bare Mo(110) surface, band of the antisymmetric stretch of H bonded to Mo and Si (mixed with the symmetric stretch of H bonded to Mo and Si; the higher in wavenumber of 2 such; one mode per cell) at the reacting site before the step SiH2Cl* → SiH2* + Cl* (earlier: SiH2Cl2 dissociates at its bond to Cl), simulation cell of 1.1 nm² by rev-vdW-DF2 (remark: such values missed their lab check in r2SCAN+rVV10) => harmonic vibrational frequency 1159 cm^-1
SiO2(101) (α-cristobalite, 4.9 single silanols/nm²), band of the torsion of OH bonded to Si (mixed with the C-C stretch of CH3 bonded to C; one mode per cell) at the reacting site after the step O-HfCl3* + tBuOH → O-HfCl2(OtBu)* + HCl (earlier: HfCl4 binds at O-H and loses Cl as HCl), simulation cell of 1.6 nm² by PBEsol (remark: such values missed their lab check in r2SCAN+rVV10; the product may have lower forms) => harmonic vibrational frequency 839 cm^-1